Calculations on the band of the antisymmetric Si-N stretch of NH bonded to two Si (one mode per cell) at the reacting site after the step N-H* + MoCl5 → N-MoCl4* + HCl on β-Si3N4(0001) with 6.0 NH2 and 6.0 NH per nm² (1.5 nm² cell) with r²SCAN+rVV10 (remark: not checked against measurements; other bonds also changed, which the equation doesn't show; the product may have lower forms; less sure, as it couples to atoms that were held) yield an infrared intensity I_⊥ (per cell, field perpendicular to the surface plane) of 1.7 km/mol.